crystal	space group	case	functional	surface formation energy [J/m^2]
ZnGeN2	R-3m	(10-10)-oriented surface, 5.2 Å film	PET-OMAD-S (machine-learned potential)	1.4